PBE+D3(BJ) gives a sheet of Ta2NiSe5 (Cmcm) (2 layers) a ⟨dNN⟩ of 2.468 Å, a thickness excluding van der Waals radii of 10.77 Å and an average spacing between neighboring layers of 6.375 Å.
PBEsol gives a (110)-oriented CoFe surface (Pm-3m, cubic) (9.9 Å thin film) a ⟨dNN⟩ of 2.385 Å, a vertical distance between the film's topmost and bottommost nuclei of 7.981 Å and a minimum distance between any two atoms of 2.326 Å.
PBEsol predicts that a (110)-oriented PdNi3 surface (Pmmm, orthorhombic) (6.2 Å thin film) has a ⟨dNN⟩ of 2.440 Å, a vertical distance between the film's topmost and bottommost nuclei of 4.321 Å and a minimum distance between any two atoms of 2.396 Å.
PBE gives the (100) surface of HfPtSi2 (Pmn21) (8.2 Å film) a ⟨dNN⟩ of 2.551 Å, a vertical distance between the film's topmost and bottommost nuclei of 6.441 Å and a minimum distance between any two atoms of 2.485 Å.
LDA gives a (010)-oriented W3Ge2Si4 surface (C2/m, monoclinic) (9.1 Å thin film) a ⟨dNN⟩ of 2.514 Å, a vertical distance between the film's topmost and bottommost nuclei of 7.255 Å and a minimum distance between any two atoms of 2.480 Å.
PBEsol gives a (110)-oriented chalcopyrite CuAlSe2 surface (I-42d, tetragonal) (7.9 Å thin film) a ⟨dNN⟩ of 2.354 Å, a vertical distance between the film's topmost and bottommost nuclei of 6.692 Å and a minimum distance between any two atoms of 2.309 Å.
PBE gives the (100) surface of HfZrO4 (Cmmm) (13.8 Å film) a ⟨dNN⟩ of 2.030 Å, a vertical distance between the film's topmost and bottommost nuclei of 13.22 Å and a minimum distance between any two atoms of 1.962 Å.
r²SCAN gives the (110) surface of Ti2CuAl (Pmmm) (6.9 Å film) a ⟨dNN⟩ of 2.658 Å, a vertical distance between the film's topmost and bottommost nuclei of 4.938 Å and a minimum distance between any two atoms of 2.644 Å.
PBE gives a (100)-oriented BaFe2P2O8 surface (P-1, triclinic) (12.1 Å thin film) a ⟨dNN⟩ of 1.718 Å, a vertical distance between the film's topmost and bottommost nuclei of 11.30 Å and a minimum distance between any two atoms of 1.523 Å.
PBE predicts that the (100) surface of HfZr2N3 (P21/m) (16.8 Å film) has a ⟨dNN⟩ of 2.212 Å, a vertical distance between the film's topmost and bottommost nuclei of 15.54 Å and a minimum distance between any two atoms of 2.039 Å.
PBE gives a (100)-oriented MoGeSi surface (Pmn2_1, orthorhombic) (3.4 Å thin film) a ⟨dNN⟩ of 2.460 Å, a vertical distance between the film's topmost and bottommost nuclei of 2.038 Å and a minimum distance between any two atoms of 2.401 Å.
PBE predicts that the (010) surface of PdNiGe2 (P21/m) (7.1 Å film) has a ⟨dNN⟩ of 2.385 Å, a vertical distance between the film's topmost and bottommost nuclei of 5.338 Å and a minimum distance between any two atoms of 2.314 Å.
rev-vdW-DF2 gives a sheet of SnGeS2 (P21/m) (1 layer) a ⟨dNN⟩ of 2.500 Å, a thickness excluding van der Waals radii of 8.272 Å, a unit-cell parameter a of 3.867 Å and a cell length b of 4.298 Å.
r²SCAN gives a (111)-oriented cubic Rb2PtI6 surface (6.4 Å thin film) a ⟨dNN⟩ of 2.936 Å, a vertical distance between the film's topmost and bottommost nuclei of 3.138 Å and a minimum distance between any two atoms of 2.699 Å.
PBEsol gives a (010)-oriented MgTa2O6 surface (Pmn2_1, orthorhombic) (11.0 Å thin film) a ⟨dNN⟩ of 1.897 Å, a vertical distance between the film's topmost and bottommost nuclei of 9.843 Å and a minimum distance between any two atoms of 1.798 Å.
PBEsol gives a (11-20)-oriented ZrTiN2 surface (R-3m, rhombohedral) (7.8 Å thin film) a ⟨dNN⟩ of 2.057 Å, a vertical distance between the film's topmost and bottommost nuclei of 6.102 Å and a minimum distance between any two atoms of 1.957 Å.